DFT results

Calculations on Li5TaO5 [C2/m] with HSE06 yield a computed least direct gap of 5.52 eV.
With r²SCAN, we obtain for tetragonal Mg5PbRh [P4/mmm] a bulk modulus of 55 GPa.